Calculations on a short-circuited Ru(0001)/Hf0.5Zr0.5O2(111)/Ru(0001) capacitor with a polar Pca2_1 film (6 cation planes thick, ordered alloy, hcp Ru strained to fit the film, abrupt single-domain model, polarization counted from cubic fluorite, with Al in place of all the outermost cations and 1/2 O removed for each outermost cation at its top interface, polarized toward the top interface, at the interface that the polarization points away from) with r2SCAN+rVV10 (remark: not checked against measurements) yield an areal number density of film O to electrode Ru contacts of 11.0 per nm², a minimum d(O–Ru) across the interface (film O, electrode Ru) of 1.98 Å, an average O(film)–Ru(electrode) contact distance of 2.19 Å, an areal number density of film Zr to electrode Ru contacts of 17.7 per nm², a minimum d(Zr–Ru) across the interface (film Zr, electrode Ru) of 2.96 Å and an average Zr(film)–Ru(electrode) contact distance of 3.43 Å.